DFT results

With DFT-r2SCAN, we obtain for a CH3-treated C dangling bond (Si3 back-bonded) near the SiO2/4H-SiC interface on the polar faces (0.9 Å from the SiO2/4H-SiC(000-1) C-face interface (interface 2), on the 4H-SiC side) (remark: one site in one model; shallow levels aren't counted; a lower structure may be missing; its depth differs with its charge) a stable charge across the gap of 4H-SiC of 0.00 e.